First-principles data

InTe [R3m] | PET-MAD-S 1.6+D3(BJ) (machine-learned potential) | formation energy: -0.5 eV per atom [experiment: InTe (I4/mcm): formation enthalpy -0.373 eV/atom (298 K)]
LaTiGe$_2$ [Cmcm], neutral La-on-Ti antisite (La$_\text{Ti}$), 32-atom cell | DFT (PBEsol) | mean outward shift of the defect site's first shell of neighbours: 0.135 Å | largest shift of a host atom: 0.245 Å